DFT results

DFT-r2SCAN predicts that Sc3RuAu2 intermetallic (P4/mmm, No. 123) has a formation energy of -0.81 eV/atom.
DFT-r2SCAN gives CrRh2Pd intermetallic (P4/mmm, No. 123) a reflectivity for light of wavelength 450 nm of 66 %, a reflectivity for light of wavelength 550 nm of 70 %, a reflectivity for light of wavelength 633 nm of 73 % and a reflectivity for light of wavelength 650 nm of 74 %.
r2SCAN+rVV10 predicts that C16H16N6 (P21/c) has a 2p-projected electron count per C site in the occupied bands of 2.7, a mean energy of the filled carbon 2p states measured from the valence band edge of -6.03 eV, a 1s-projected electron count per H site in the occupied bands of 0.7, a mean energy of the filled hydrogen 1s states measured from the valence band edge of -6.12 eV, a 2p-projected electron count per N site in the occupied bands of 3.4 and a mean energy of the filled nitrogen 2p states measured from the valence band edge of -4.41 eV.
r2SCAN+rVV10 predicts that C9H10EuN3O9 (P-1) has a C24 of -2.3 GPa, a C25 of -1.9 GPa, a C26 of 13.3 GPa, a C34 of 0.1 GPa, a C35 of -5.4 GPa and a C36 of 4.7 GPa.
DFT-r2SCAN gives La2Au7Al12 intermetallic (P-3, No. 147) an unscreened Drude plasma frequency ħω_p of 4.02 eV, a minimum Drude plasma frequency over polarization directions of 3.47 eV, a lowest bulk plasmon energy of 14.32 eV, a plasmonic quality factor −ε1/ε2 at 633 nm of 0.10, a total solar absorptance of an opaque surface of 38 % and a luminous transmittance of a 10 nm thick film of 18 %.
r2SCAN+U predicts that barium protactinium plutonium oxide (Ba3PaPu2O9) (C2/m, No. 12) has an average volume of barium atoms by Bader partitioning of 24.8 Å^3, an average volume of protactinium atoms by Bader partitioning of 15.4 Å^3, an average volume of plutonium atoms by Bader partitioning of 16.9 Å^3 and an average volume of oxygen atoms by Bader partitioning of 15.2 Å^3.
r2SCAN+rVV10 predicts that rubidium cadmium bromide (Rb3Cd2Br7) (I4/mmm, No. 139) has an electric field gradient (EFG) Vzz at cadmium nuclei of -2.53 ×10²¹ V/m² and an asymmetry parameter of the electric field gradient at Cd of 0.00.
r2SCAN+rVV10 gives AgBi2ClSe3 (P21/m, No. 11) a bulk-to-shear modulus ratio of 2.70, a P-wave velocity VP of 3.17 km s⁻¹, a transverse wave speed cT of 1.58 km s⁻¹, a vm of 1.77 km s⁻¹, a ΘD of 179 K and a minimal lattice thermal conductivity (k_min) of 0.41 W m-1 K-1.
DFT-r2SCAN predicts that Ba4Pt2Ag5 (P2/m) has a 5p-projected electron count per Ba site in the occupied bands of 6.0, a band center ε_5p − EF of occupied Ba states of -13.86 eV, a 5d-projected electron count per Pt site in the occupied bands of 9.4, a band center ε_5d − EF of occupied Pt states of -2.57 eV, a 4d-projected electron count per Ag site in the occupied bands of 9.9 and a band center ε_4d − EF of occupied Ag states of -4.73 eV.
DFT-r2SCAN gives scandium platinum silicide (ScPt2Si3) (C2/m, No. 12) an electric field gradient (EFG) Vzz at scandium nuclei of 0.96 ×10²¹ V/m², an asymmetry parameter of the electric field gradient at Sc of 0.61, a Sc NQCC (absolute value) of 5.10 MHz and a highest nuclear quadrupole resonance frequency of scandium of 1.05 MHz.
r2SCAN+rVV10 gives the 121Sb Mössbauer spectrum of RbGeSbS4 (P21/c) a Sb isomer shift δ (vs. InSb) of -6.08 mm/s, an eQV_zz(Sb) of 7.65 mm/s, an electric field gradient (EFG) Vzz at antimony nuclei of -17.5 ×10²¹ V/m² and an asymmetry parameter of the electric field gradient at Sb of 0.19.
r2SCAN+rVV10 gives Sr3La4Te8 (C2/m) a product of resistivity and electron mean free path along the least favourable axis of 43.7 ×10⁻¹⁶ Ω m².
r2SCAN+U gives sodium titanium fluoride (NaTiF4) (Pbcn, No. 60) an electron effective mass of 45.00 m_e.
DFT-r2SCAN gives Ca2La2MgTi3O12 (P1) a C44 of 108 GPa, a C55 of 103 GPa, a C66 of 78.6 GPa, a C14 of -3.3 GPa, a C15 of 0.0 GPa and a C16 of -7.8 GPa.
DFT-r2SCAN predicts that zirconium tantalum germanide (Zr5TaGe4) (P4/m, No. 83) has an optical absorption per unit volume of a small spherical particle in water between 400 and 700 nm of 13 μm²/μm³ and an optical absorption per unit volume of a small spherical particle in water between 700 and 1350 nm of 5.9 μm²/μm³.
DFT-r2SCAN gives barium copper gallium germanide (BaCu2GaGe) (P4/nmm, No. 129) an unscreened Drude plasma frequency ħω_p of 4.50 eV, a minimum Drude plasma frequency over polarization directions of 3.34 eV, a lowest bulk plasmon energy of 12.22 eV, a plasmonic quality factor −ε1/ε2 at 633 nm of 0.70, a total solar absorptance of an opaque surface of 38 % and a luminous transmittance of a 10 nm thick film of 43 %.